## pyroxene MnNaGe2O6
r2SCAN+U results
swelling with the Na, against the emptied crystal: 8.1 %
mean voltage for removing all the Na: 4.02 V
mean binding energy of the Na: 4.02 eV per atom
energy above rivals with all the Na removed: 122 meV per atom
mean voltage of taking out all its Na: 4.02 V